According to DFT (r2SCAN), hexagonal Ta₆CoGa₂ in P6̄2m, hexagonal has a states at the Fermi level per eV per atom of its element (Ta 5d) of 0.59, a states at the Fermi level per eV per atom of its element (Co 3d) of 0.59, a states at the Fermi level per eV per atom of its element (Ga 4s) of 0.008 and a states at the Fermi level per eV per atom of its element (Ga 4p) of 0.10.

At the DFT (r2SCAN) level, MgPt2Cu in I4/mmm shows a states at the Fermi level per eV per atom of its element (Pt 5d) of 0.29 and a states at the Fermi level per eV per atom of its element (Cu 3d) of 0.18.

At the DFT (r2SCAN) level, tetragonal CrPt₆Ag in P4/mmm, tetragonal shows a states at the Fermi level per eV per atom of its element (Cr 3d) of 1.13, a states at the Fermi level per eV per atom of its element (Pt 5d) of 0.99 and a states at the Fermi level per eV per atom of its element (Ag 4d) of 0.12.

According to DFT (r2SCAN), tetragonal Mg₂Rh₅ZnP₂ in P4/mbm, tetragonal has a states at the Fermi level per eV per atom of its element (Rh 4d) of 0.30, a states at the Fermi level per eV per atom of its element (Zn 3d) of 0.007 and a states at the Fermi level per eV per atom of its element (P 3p) of 0.15.

According to DFT (r2SCAN), Au7Ga2 in P-62m has a states at the Fermi level per eV per atom of its element (Au 5d) of 0.077, a states at the Fermi level per eV per atom of its element (Ga 4s) of 0.12 and a states at the Fermi level per eV per atom of its element (Ga 4p) of 0.33.

At the DFT (r2SCAN) level, tetragonal Ni₉AlSi₂ in P4/mmm, tetragonal shows a states at the Fermi level per eV per atom of its element (Ni 3d) of 0.77, a states at the Fermi level per eV per atom of its element (Al 3p) of 0.053 and a states at the Fermi level per eV per atom of its element (Si 3p) of 0.074.

At the DFT (r2SCAN) level, rhombohedral PdPt₂Au in R3̄m, rhombohedral shows a states at the Fermi level per eV per atom of its element (Pd 4d) of 1.51, a states at the Fermi level per eV per atom of its element (Pt 5d) of 1.23 and a states at the Fermi level per eV per atom of its element (Au 5d) of 0.21.

At the DFT (r2SCAN) level, monoclinic Pt₂Ag₂Au₃ in C2/m, monoclinic shows a states at the Fermi level per eV per atom of its element (Pt 5d) of 0.56, a states at the Fermi level per eV per atom of its element (Ag 4d) of 0.067 and a states at the Fermi level per eV per atom of its element (Au 5d) of 0.086.

At the DFT (r2SCAN) level, Hf3ZrBN3 in Pm-3m shows a states at the Fermi level per eV per atom of its element (Hf 5d) of 0.29, a states at the Fermi level per eV per atom of its element (Zr 4d) of 0.57, a states at the Fermi level per eV per atom of its element (B 2p) of 0.28 and a states at the Fermi level per eV per atom of its element (N 2p) of 0.096.

According to DFT (r2SCAN), monoclinic Ni₃Cu₄Au₂ in C2/m, monoclinic has a states at the Fermi level per eV per atom of its element (Ni 3d) of 1.05, a states at the Fermi level per eV per atom of its element (Cu 3d) of 0.12 and a states at the Fermi level per eV per atom of its element (Au 5d) of 0.11.

According to DFT (r2SCAN), tetragonal Dy₇Co₄InGe₁₂ in P4/m, tetragonal has a states at the Fermi level per eV per atom of its element (Dy 5d) of 0.44, a states at the Fermi level per eV per atom of its element (Co 3d) of 0.89, a states at the Fermi level per eV per atom of its element (In 5s) of 0.015, a states at the Fermi level per eV per atom of its element (In 5p) of 0.13, a states at the Fermi level per eV per atom of its element (Ge 4s) of 0.032 and a states at the Fermi level per eV per atom of its element (Ge 4p) of 0.21.

At the r²SCAN+rVV10 level, orthorhombic RbHgSnTe₃ in Cmcm, orthorhombic shows a states at the Fermi level per eV per atom of its element (Hg 5d) of 0.016, a states at the Fermi level per eV per atom of its element (Sn 5s) of 0.47, a states at the Fermi level per eV per atom of its element (Sn 5p) of 0.079, a states at the Fermi level per eV per atom of its element (Te 5s) of 0.003 and a states at the Fermi level per eV per atom of its element (Te 5p) of 0.55.

According to DFT (r2SCAN), La6CO2N2 in C2/m has a states at the Fermi level per eV per atom of its element (La 5d) of 0.56, a states at the Fermi level per eV per atom of its element (La 4f) of 0.067, a states at the Fermi level per eV per atom of its element (C 2p) of 0.071, a states at the Fermi level per eV per atom of its element (O 2p) of 0.039 and a states at the Fermi level per eV per atom of its element (N 2p) of 0.038.

At the DFT (r2SCAN) level, Hf2Al3Ge2 in C2/m shows a states at the Fermi level per eV per atom of its element (Hf 5d) of 0.71, a states at the Fermi level per eV per atom of its element (Al 3p) of 0.19, a states at the Fermi level per eV per atom of its element (Ge 4s) of 0.042 and a states at the Fermi level per eV per atom of its element (Ge 4p) of 0.17.

According to DFT (r2SCAN), Nb5B2S2 in Cmce has a states at the Fermi level per eV per atom of its element (Nb 4d) of 0.75, a states at the Fermi level per eV per atom of its element (B 2p) of 0.083 and a states at the Fermi level per eV per atom of its element (S 3p) of 0.094.

At the DFT (r2SCAN) level, Rh2ZrSb in P63/mmc shows a states at the Fermi level per eV per atom of its element (Rh 4d) of 0.35, a states at the Fermi level per eV per atom of its element (Zr 4d) of 0.78, a states at the Fermi level per eV per atom of its element (Sb 5s) of 0.012 and a states at the Fermi level per eV per atom of its element (Sb 5p) of 0.40.